Computed values

[r2SCAN meta-GGA] VW2Al (space group Ama2): resistivity times mean free path along worst axis = 33.2 ×10⁻¹⁶ Ω m²
[r2SCAN meta-GGA] Sc3CoIn3Sn2 (space group P-62m): resistivity times mean free path along worst axis = 42.5 ×10⁻¹⁶ Ω m²